DFT results

compound & symmetry & system & functional & result \\
\hline
CaAg & Cmcm & (100) surface, 6.1 Å film & PET-OMat-S (machine-learned potential) & surface energy 0.6 J/m2 \\
Hf$_2$GeSiO$_8$ & C2/m, no. 12 & - & GW (G0W0 from PBE) & theoretical band gap 3.4 eV \\